GaSb, Te substitutional on Sb (TeSb), charge +1, atom: Sb with 4 Ga at 2.64 to 2.67 Å, 4.3 Å from the defect by PBEsol ΔSCF on r2SCAN geometries (remark: such values missed their lab check, which had only other elements; one k-point can split like atoms by about 0.3 eV) → Sb 3d core-level binding energy shift from the defect-free crystal 0.20 eV